DFT results

Sr2Mo2CP2 in C2/m | rev-vdW-DF2 (remark: doubtful: it includes the strain energy of another functional's geometry) | E_form: -0.61 eV per atom
ordered SnZnSe₁.₇₅Te₀.₂₅ in No. 156 | LDA | mean density of states in a window of roughly ±0.4 eV centred on E_F: 0.236 states/eV per atom
RbTlRuF6 in F-43m | GGA-PBEsol | spin polarization near E_F: -100 % | largest local magnetic moment (spin contribution): 1.503 μ_B
Zr₂Ti₅C₃N₄ in No. 160, (0001) plane strained biaxially by +2.4% | GFN1-xTB (tight binding) (remark: doubtful: the cell isn't fully relaxed) | mean atomic volume: 10.2 Å³/atom
MnGeBr₄ in No. 12 | r²SCAN+rVV10 | crystal density: 4.435 g/cm³ | mean distance to the closest neighbouring atom: 2.710 Å | length of lattice vector a: 12.72 Å | unit cell dimension b: 3.903 Å | lattice parameter c: 6.856 Å | interaxial angle β in the conventional cell: 100.4 degrees
Y₃RuGa₃Ge₂ in No. 189 | HSE06 | calculated E_g: 0.00 eV
MgBi₂O₆ in No. 136 | rMS-RPBEl | 589 nm reflectivity: 20.99 % | real refractive index (589 nm): 2.564 | imaginary part of the refractive index at 589 nm: 0.528 | real refractive index (193 nm): 1.904 | imaginary part of the refractive index at 193 nm: 0.596
FeCu₂Al₄ in No. 166 | r²SCAN | E_form: -0.24 eV per atom
Sc3Ru2Pt in P4/mmm | MACE-MPA-0 (machine-learned potential) | C44: 55.17 GPa | Poisson's ratio (Voigt–Reuss–Hill average): 0.303 | isotropic aggregate V_P: 5.207 km s⁻¹ | v_t (polycrystal): 2.765 km s⁻¹ | elastic-constant Debye temperature T_D: 358.9 K
Li₂ZnSiTe₄ in No. 82 | GGA-PBEsol | lowest zone-centre optic mode frequency (negative when imaginary): 38.61 cm^-1
NbAu₂ in No. 191, (0001) plane strained biaxially by +2% | PET-OMAD-S (machine-learned potential) | strain energy: 17.28 meV atom⁻¹ | avg. in-plane stress (+ = tension): 7.831 GPa
ZrPdGa in No. 194 | PET-OMat-S (machine-learned potential) | lowest zone-centre optic mode frequency (negative when imaginary): 76.56 cm^-1
YMo₄Cu₃O₁₂ in No. 204 | optB88-vdW (remark: doubtful: it includes the strain energy of another functional's geometry) | E_form: -1.97 eV per atom
NaAlO₂ in No. 194, fixed AgAlO₂ cell | MS-PBEl (remark: doubtful) | harmonic mean of the directional hole effective masses: 1.081 m_0
ordered La₃MnIn₀.₅Ga₀.₅S₇ in No. 143, spin-unpolarized | r²SCAN | mean atomic volume: 22.8 Å³/atom
ordered Ni₅Al₀.₅Ga₀.₅As in No. 139 | HSEsol | calculated E_g: 0.00 eV
In₂Ga₄AsPSb₄ in No. 8 | PET-OMAD-S (machine-learned potential) | mean atomic volume: 28.0 Å³/atom
C5H5NSe3 in P-1, on the lattice of C5H5NTe3 | r²SCAN+D3(BJ) (remark: without LO-TO splitting) | ω_max(Γ): 3177 cm^-1
RbCrSe₂ in No. 15 | TASK | magnetic moment: 0.00 μ_B/atom
CaIn in No. 221, fixed CaLi cell | SevenNet-0 (machine-learned potential) | isotropic aggregate V_P: 2.874 km s⁻¹ | v_t (polycrystal): 1.339 km s⁻¹ | elastic-constant Debye temperature T_D: 142.4 K
ZrTi₂N₃ in No. 139, under uniaxial strain of -0.75% in the [110] direction | r²SCAN | mean density of states in a window of roughly ±0.2 eV centred on E_F: 0.378 states/eV per atom | strain energy: 0.957 meV atom⁻¹ | uniaxial stress (+ tensile, − compressive): -3.854 GPa
Ta₄MoRuC₂N₄ in No. 8, (001) plane strained biaxially by +0.5% | optPBE-vdW | mean atomic volume: 11.8 Å³/atom
Co₃Ga₂In₂ in No. 166 | SOGGA (remark: doubtful: it includes the strain energy of another functional's geometry) | E_form: -0.06 eV per atom
MnCdS₂ in No. 115 | rev-vdW-DF2 (remark: not the ground state) | lowest photon energy hν with α ≥ 10 μm⁻¹: 2.295 eV | 589 nm reflectivity: 31.05 % | real refractive index (589 nm): 3.506 | imaginary part of the refractive index at 589 nm: 0.194 | real refractive index (193 nm): 2.072 | imaginary part of the refractive index at 193 nm: 1.816